First-principles data

- Mg2ZnS3 (Cc), (101) surface plane: DFT (r2SCAN) surface energy per unit area 0.6 J/m²
- corundum-type Mg4Ta2O9 (P-3c1), (10-12) surface plane: DFT (r2SCAN) surface energy per unit area 1.3 J/m²